Calculated properties

reaction CH3CH2OH* → CH3CHOH* + H* on Ru(0001) precovered with 0.6 p-cymene per nm², 1.59 nm² cell, cymene: p-cymene by harmonic transition-state theory on rev-vdW-DF2 (remark: this method missed its lab check on clean surfaces' barriers; any barrier to entering the layer is left out) => log10 of the reaction probability per collision from the gas (300 °C, if the layer doesn't block it) -2.5